DFT results

r²SCAN+rVV10 run on one Y atom on suspended single-layer h-BN with a 21.8° tilt GB made of 5-7 rings, N-N bonded, at the site where it settles coming from above finished: Bader charge on the Y atom = 0.42 e, Hirshfeld moment on Y = 0.49 μB, N↑ − N↓ = 1 μB, shortest yttrium–nitrogen distance = 2.64 Å, shortest yttrium–boron distance = 2.75 Å
r²SCAN on r²SCAN+rVV10 geometries run on hydroxylated bixbyite Y2O3(111), with 3.1 bridging OH per nm², surface Y atom (bonded to 5 O, and to O of the adsorbate; 1.5 Å below the adsorbate-free surface's top heavy atom; one of 2 alike) beside reacted hexafluoroacetylacetone (enol) (split into C5HF6O2 (on Y) and H (on O)), coverage 0.52 per nm² (remark: other products may be lower) finished: Q_Bader of Y (ground state) = 2.23 e, Q_Bader of Y (final state, incl. core-hole charge) = 2.55 e, initial-state Y 3d5/2 CLS range over like atoms (max − min) = 0.28 eV